{"formula": "polar orthorhombic (Pca21) HfO2 with Gd on 3.12% of the cation sites and Nb on 3.12% of the cation sites", "case": "stress-free, one quasi-random Hf30GdNbO64 cell, single domain, axis 1 the long one and 3 along the polarization as counted from fluorite", "xc": "r²SCAN", "remark": "not checked against measurements", "stiffness matrix element C11 [GPa]": 369, "stiffness matrix element C22 [GPa]": 409, "stiffness matrix element C33 [GPa]": 399, "stiffness matrix element C23 [GPa]": 131, "stiffness matrix element C13 [GPa]": 107, "stiffness matrix element C12 [GPa]": 141}
{"formula": "Si(100)-(2×1), with one H on each dimer atom", "case": "etch step (*Si)2(*SiH)SiH + HBr(g) → (*Si)(*SiH)SiHBr + *SiH (HBr breaking the Si-Si back bond), 1.18 nm² cell", "xc": "r²SCAN+rVV10", "remark": "not checked against measurements", "binding energy of the reactant on the surface before reaction (negative if bound) [eV]": -0.17, "reaction energy ΔE_r from the isolated reactants to the product [eV]": -0.26}
{"formula": "InGaZnO4", "sg": "P2/m", "case": "vacancy of Ga, Ga and Zn ordered in rows, charge -2, spin 1/2, about Cs symmetry, nucleus: Ga with 5 O at 1.81 to 2.15 Å, 2.15 Å from the atom with the most spin", "xc": "HSE06", "remark": "this charge is never the stable one; a lower, rearranged state exists; the state is in doubt; the isotropic part lacks core polarization", "gallium-69 contact hyperfine constant [MHz]": -53.6, "axial hyperfine coupling constant b of ⁶⁹Ga (with A∥ = a + 2b) [MHz]": -0.84}
{"formula": "vanadium (V)", "sg": "Im-3m, no. 229", "case": "carbon hopping between interstitial positions", "xc": "PBEsol on rescaled r²SCAN geometries", "remark": "the same calculation in r2SCAN missed its lab check on diffusivities; run without spin, though r2SCAN would give the crystal moments", "3D migration energy barrier E_m without zero-point correction [eV]": 1.15, "activation energy for three-dimensional migration including r2SCAN zero-point energy [eV]": 1.11}
{"formula": "ruthenium aluminide (RuAl)", "sg": "Pm-3m, no. 221", "case": "free-standing (110) nanofilm (thickness 0.63 nm), 3 layers of atoms, upper face decorated with ordered chlorine adatoms at an areal density of 7.9 nm⁻²", "xc": "PBEsol on rescaled r²SCAN geometries", "remark": "this method missed its lab check on elements' work functions", "average work function of the top and bottom surfaces [eV]": 4.70}
{"formula": "thermal ALD cycle Co(CH2CHCH2)(CO)3 → purge → SiCl4 → purge → H2 → purge for CoSi2 on the Si-terminated (111) surface of CoSi2", "case": "doses: 10 Pa for 2 s then 100 Pa for 10 s then 100 Pa for 10 s, with 5 s purges", "xc": "a mean-field microkinetic model on r²SCAN+rVV10//rev-vdW-DF2 (worse than guessing on published processes)", "remark": "this model missed its lab check; growth from the precursor alone may be false; the model has no sink for the precursor's carbon, so any that stays limits growth; no growth of CoSi2, with solid C favoured; that may be false, as this functional puts deposition too far uphill", "net growth per cycle of cobalt at a deposition temperature of 100 °C [atoms/nm²]": 0.00, "net growth per cycle of silicon at a deposition temperature of 100 °C [atoms/nm²]": 0.00, "net growth per cycle of cobalt at a deposition temperature of 200 °C [atoms/nm²]": 0.00, "net growth per cycle of silicon at a deposition temperature of 200 °C [atoms/nm²]": 0.00}
{"formula": "anatase TiO2 supercell of 8 formula units with 2 Ti replaced by Er and 1 O vacancy", "case": "space group P1, fully optimized lattice, most stable atomic arrangement found", "xc": "r²SCAN+rVV10", "remark": "not checked against measurements; the anatase cell is probably only metastable; the anatase cell is partly reconstructed", "effective coordination number (ECoN) of Er": 6.4, "maximum erbium offset with respect to its site in the ideal structure [Å]": 1.06, "maximum oxygen offset with respect to its site in the ideal structure [Å]": 1.57}
{"formula": "Rh_n cluster (n = 6) adsorbed on a 1T-phase PtSe2 monolayer", "case": "without surface reaction", "xc": "r²SCAN+rVV10", "remark": "this method missed its lab check; rests on an intact structure that is metastable against reacting with the surface; the flat form isn't level", "energy of the heaped or upright form less the flat-lying form [eV]": -0.45}
{"formula": "gas-phase formation of PtHCl(CO)2 and BH2Cl from PtCl2(CO)2 and BH3 via ligand exchange", "xc": "ωB97M-V//ωB97X-D3(BJ)", "remark": "not checked against measurements", "H(TS) − H(separated reactants) at 298 K on the singlet (S = 0) surface [kJ/mol]": -14.9}
{"formula": "an isolated pair of neutral H and As atoms", "case": "lowest electronic state found", "xc": "scalar-relativistic r²SCAN", "energy spacing of the two most stable electronic configurations identified at an interatomic distance of 0.05 Å [eV]": 0.37, "energy spacing of the two most stable electronic configurations identified at an interatomic distance of 0.07 Å [eV]": 0.35, "energy spacing of the two most stable electronic configurations identified at an interatomic distance of 0.1 Å [eV]": 0.36, "energy spacing of the two most stable electronic configurations identified at an interatomic distance of 0.125 Å [eV]": 0.44, "energy spacing of the two most stable electronic configurations identified at an interatomic distance of 0.15 Å [eV]": 0.57, "energy spacing of the two most stable electronic configurations identified at an interatomic distance of 0.2 Å [eV]": 0.77}
{"formula": "gas-phase reaction HfCpCl3 + cyclo[OSiH2OSiH2] → Hf(OSiH2OSiH2Cl)CpCl2", "case": "second reactant: a molecular model of a siloxane ring of two Si; surface modeled: silica", "xc": "PW6B95-D3(BJ)//ωB97X-D3(BJ)", "remark": "not checked against measurements", "H(TS) − H(separated reactants) at 298 K on the singlet (S = 0) surface [kJ/mol]": -43.2}
{"formula": "gas-phase reaction Al(N(CH3)2)2F → Al(N(CH3)2)F + N(CH3)2", "xc": "PBE0-D3(BJ)", "remark": "not checked against measurements", "reaction enthalpy at 298 K [kJ/mol]": 359.7, "reaction entropy at 298 K and 1 bar [J/(mol K)]": 192}
{"formula": "the gas-phase dissociative ionization e⁻ + Sb(SiMe3) → Sb + SiMe3⁺ + 2 e⁻", "xc": "PBE0-D3(BJ)//ωB97X-D3(BJ)", "remark": "not checked against measurements", "thermochemical onset at 0 K [eV]": 8.58}
{"formula": "a-SiO2 (4.1 OH/nm²)", "case": "tricarbonyl(1,3-cyclohexadiene)ruthenium adsorbed on a full inhibitor layer of bis(dimethylamino)dimethylsilane (bound by SiMe2(NMe2)2 + H* → SiC4H12N* + C2H7N; 2.1 per nm²), less one molecule per cell,, in-plane cell area 1.45 nm²", "xc": "transition-state theory on HSE06-D3(BJ)//r²SCAN+rVV10", "remark": "not checked against measurements; one patch of a glass that a learned potential made; the reference layer relaxed to a lower form; the slab has a lower form; with estimated vibrations", "Arrhenius activation energy of molecular desorption at 250 °C [eV]": 0.64, "150 °C rate constant for desorption as the intact molecule, as log10(k/s⁻¹)": 10.4, "250 °C rate constant for desorption as the intact molecule, as log10(k/s⁻¹)": 11.9, "350 °C rate constant for desorption as the intact molecule, as log10(k/s⁻¹)": 12.9}
{"formula": "gaseous Mn(OAc)2", "case": "name: bis(acetato)manganese", "xc": "binary-encounter-Bethe (BEB) theory on Hartree-Fock orbitals with an ωB97M-V threshold", "remark": "not checked against measurements; Hartree-Fock's electronic state may differ from DFT's", "σ_ion (total, electron impact, 70 eV) [Å²]": 15.7, "σ_ion (total, electron impact, 100 eV) [Å²]": 16.2, "σ_ion (total, electron impact, 200 eV) [Å²]": 14.0, "σ_ion (total, electron impact, 500 eV) [Å²]": 8.88, "σ_ion (total, electron impact, 1000 eV) [Å²]": 5.56}
{"formula": "iridium (Ir)", "sg": "Fm-3m, no. 225", "case": "Al solute substituting for Ir at the edge dislocation with Burgers vector 1/2⟨110⟩, b = 1/2⟨110⟩, line direction ⟨112⟩, slip plane (111), defect spacing of 9.4 Å along the line", "xc": "r²SCAN on PBEsol geometries", "remark": "this method missed its lab check in other metals", "dislocation binding energy E_b (E_b > 0 means attraction) [eV]": 0.48}
{"formula": "β-silicon nitride", "case": "Zr_Si defect, net magnetization 1 μB (q = -1), 0 μB (q = -2)", "xc": "HSE06", "remark": "such values missed their lab check", "ΔE_rel at q = -1, initial geometry q = -2 [eV]": 1.55, "S (q = -1, from the q = -2 geometry)": 31, "effective phonon energy at charge -1, -1/-2 configuration coordinate [meV]": 45, "ΔE_rel at q = -2, initial geometry q = -1 [eV]": 1.10, "S (q = -2, from the q = -1 geometry)": 21, "effective phonon energy at charge -2, -1/-2 configuration coordinate [meV]": 46}
{"formula": "amorphous 3:1:2 indium-gallium-zinc oxide", "case": "In atom (neighbours O at 2.07, 2.09, 2.09, 2.30 and 2.37 Å; nearest metal Zn at 2.87 Å; 4.83 Å from the defect) at an O vacancy (charge +1; the missing O was bonded to 3 In and 1 Zn; nearest metals Zn at 1.7 Å, In at 2.1 Å, In at 2.4 Å, In at 2.7 Å and In at 3.4 Å)", "xc": "LAK on r²SCAN geometries", "remark": "a learned potential made the glass; it may ionize in a larger cell; this form is never the stable one in HSE06", "integrated s spin density within the atom's PAW sphere [electrons]": 0.004, "α minus β p-electron population in the atom's PAW sphere [electrons]": 0.000, "d spin density integrated over the atom's PAW sphere [electrons]": 0.000}
{"formula": "(100)-oriented t-ZrO2 (P42/nmc) between two tungsten (110) electrodes shorted together", "case": "8 cation planes thick, clamped to the polar phase's lattice, pseudocubic indices, fourfold axis in the plane along the polar phase's long axis, bcc W strained to fit the film, abrupt single-domain model", "xc": "r²SCAN+rVV10", "remark": "the same calculation in HSE06 missed its lab check", "Schottky barrier for electrons, averaged over the two electrodes [eV]": 0.91, "average p-type Schottky barrier height of the two interfaces [eV]": 3.74}
{"formula": "adsorbed H2S on clean MgO(100)", "case": "adsorbed as the whole molecule, 0.71 per square nanometre", "xc": "ωB97M-V//r²SCAN+rVV10", "remark": "not checked against measurements; at best metastable, as a reacted form is lower in r2SCAN+rVV10", "adsorption energy (negative if bound) [eV]": -0.28}
{"formula": "amorphous 2:1:1 indium-gallium-zinc oxide", "case": "In atom (bonded to 6 O; 3.80 Å from the defect) at an O vacancy (charge +2; the missing O was bonded to 2 In and 1 Ga; nearest metals In at 2.2 Å, Ga at 2.9 Å, Zn at 3.2 Å, In at 3.4 Å and Ga at 3.8 Å)", "xc": "HSE06 on r²SCAN geometries", "remark": "such values missed their lab check, which had only other elements; a learned potential made the glass; the sign means little, as η is near 1", "quadrupole coupling constant C_Q of ¹¹⁵In [MHz]": 237}
{"formula": "a-GaZnO (Ga:Zn = 1:2)", "case": "Ga atom (bonded to 4 O; 3.27 Å from the defect) at interstitial H (charge -1; as H on metal; nearest metals Zn at 1.6 Å, Zn at 1.8 Å, Ga at 2.8 Å, Ga at 2.9 Å and Ga at 3.1 Å)", "xc": "r²SCAN", "remark": "not checked against measurements; a learned potential made the glass; usually not the lowest form at this charge; without the cell's charged background, about 0.2 eV higher per unit of positive charge; with the core hole its sign may differ", "Ga 1s binding energy shift in the initial-state approximation, relative to the Ga mean in the pristine film [eV]": -0.15, "initial-state gallium 1s core-electron binding energy minus that of the same atom without the defect [eV]": -0.23}
{"formula": "gas-phase reaction Si(OCH3)3(CH2CH2CH3) + SiH3OH → Si(OCH3)2(OSiH3)(CH2CH2CH3) + CH3OH", "case": "second reactant: a molecular model of a lone silanol, in its smallest model; surface modeled: silica", "xc": "transition-state theory with Eckart tunneling on r²SCAN-D4//ωB97X-D3(BJ)", "remark": "not checked against measurements", "log₁₀ of the rate coefficient in cm³ molecule⁻¹ s⁻¹ at 100 °C in the high-pressure limit": -25.7, "log₁₀ of the rate coefficient in cm³ molecule⁻¹ s⁻¹ at 200 °C in the high-pressure limit": -23.7, "log₁₀ of the rate coefficient in cm³ molecule⁻¹ s⁻¹ at 300 °C in the high-pressure limit": -22.3, "log₁₀ of the rate coefficient in cm³ molecule⁻¹ s⁻¹ at 400 °C in the high-pressure limit": -21.3}
{"formula": "gas-phase dissociation InH(NMe2)2⁺ → InH(NMe2) + NMe2⁺", "xc": "ωB97M-V//ωB97X-D3(BJ)", "remark": "not checked against measurements; a ground state's spin is unsure; the ion is taken intact, though it has a lower isomer", "0 K dissociation energy [eV]": 4.18}
{"formula": "SiFCH3 dissociation into CH3 and SiF on the Si-terminated (011) surface of IrSi (lattice axes b < a < c)", "xc": "harmonic transition-state theory on r²SCAN+rVV10//rev-vdW-DF2", "remark": "the same calculation in rev-vdW-DF2 missed its lab check on barriers", "log10 of the forward rate constant in s⁻¹ at 200 °C": 3.0, "log10 of the forward rate constant in s⁻¹ at 300 °C": 4.7, "log10 of the forward rate constant in s⁻¹ at 400 °C": 5.9, "log10 k_b (s⁻¹ per site, unit coverages) at 300 °C": 5.9}
{"formula": "a-HfO2 (6.7 OH/nm²)", "case": "reaction C5H13O2Si* + H2O → C5H14O3Si + H* at a full inhibitor layer of trimethoxy(propyl)silane (bound by Si(nPr)(OMe)3 + H* → SiC5H13O2* + CH4O; 2.5 per nm²), A = 1.19 nm², P = 10 Pa", "xc": "transition-state theory on HSE06-D3(BJ)//r²SCAN+rVV10", "remark": "r2SCAN+rVV10 missed its lab check on layers' densities and losses; a higher saddle may lie on the way; one patch of a glass that a learned potential made; the loss may only thin the layer; with estimated vibrations", "common logarithm of the net per-site reaction rate in s⁻¹ at 150 °C, competition from other reactions ignored": -10.1, "common logarithm of the net per-site reaction rate in s⁻¹ at 250 °C, competition from other reactions ignored": -8.1, "common logarithm of the net per-site reaction rate in s⁻¹ at 350 °C, competition from other reactions ignored": -6.8, "common logarithm of the net per-site reaction rate in s⁻¹ at 450 °C, competition from other reactions ignored": -5.8}
{"formula": "(112) slab of tetragonal MoSi2 with one Zn atom substituted at the Mo site 3.1 Å below its Si-terminated surface", "xc": "r²SCAN+rVV10 on rescaled rev-vdW-DF2 geometries", "remark": "the same calculation in rev-vdW-DF2 missed its lab check on pure metals", "E_f(Zn_Mo) with respect to solid Zn and Mo [eV]": 3.24, "energy change on moving the impurity to this site from an equivalent site 5.0 Å below the surface [eV]": -0.47}
{"formula": "bare TiN(100)", "case": "reaction [C4H9S]* + Ru(EtCp)(dmpd) → dmpd* + [C4H9S]Ru(EtCp) (Ru(EtCp)(dmpd) = (2,4-dimethylpentadienyl)(ethylcyclopentadienyl)ruthenium) at a full inhibitor layer of butanethiol (bound by BuSH → C4H9S* + ½ H2; 5.6 per nm²), 1.78 nm² cell, gas at 10 Pa", "xc": "transition-state theory on rev-vdW-DF2//r²SCAN+rVV10", "remark": "not checked against measurements; from a constrained structure, not a true saddle; the reference layer relaxed to a lower form; with estimated vibrations", "log10 of the first-order rate constant for reaction of the adsorbed species, in s⁻¹, at 250 °C": -69.3}
{"formula": "otherwise clean Ge0.875Sn0.125(001)-(2×1) strained to the Ge lattice constant (−1.9%)", "case": "reaction H* + H* → H2(g) (recombinative desorption) at neighbouring atoms of two dimers in one row (Ge-H and Ge-H), in-plane supercell area 2.56 nm²", "xc": "r²SCAN+rVV10", "remark": "not checked against measurements; a state with two lone dangling bonds may have a lower, spin-polarized form; one random arrangement of the alloy", "energy of reaction to the separated products [eV]": 1.08, "ΔE(ads. products), pre-desorption reaction energy [eV]": 1.01, "E_des (product) [eV]": 0.07}
{"formula": "one In atom on free-standing monolayer h-BN with a four-atom hole (one B and its three neighbours)", "case": "where it lands", "xc": "r²SCAN+rVV10", "remark": "this method missed its lab check", "perpendicular distance from the mid-plane of the sheet [Å]": 1.90}
{"formula": "O vacancy near the interface of monoclinic-phase HfO2(001) on an amorphous SiO2 layer", "case": "1.5 Å into the monoclinic HfO2 from interface 1, total charge 0, reaction: the O vacancy + H2 → 2 H on its cations", "xc": "HSE06", "remark": "one path at one site in one model; the H2 is bound to the site; not checked against measurements", "apparent reaction barrier measured from the isolated neutral site and gaseous H2 [eV]": -0.07, "final-state energy relative to the isolated neutral site and gas-phase H2 [eV]": -1.44}
{"formula": "rutile TiO2 with 1 Mg for Ti and 1 O vacancy in 8 formula units", "case": "lowest arrangement found, (110) film clamped to the lattice of SnO2, space group P1", "xc": "r²SCAN+rVV10", "remark": "not checked against measurements; for one orientation of the dopants", "deformation energy vs. the unstressed lattice [meV per formula unit]": 182.6, "mean biaxial stress (negative if compressive) [GPa]": 12.4, "in-plane strain imposed via the basal lattice parameter (positive = tensile) [%]": 3.23, "ε_in-plane imposed through lattice constant c (tensile strain positive) [%]": 7.34}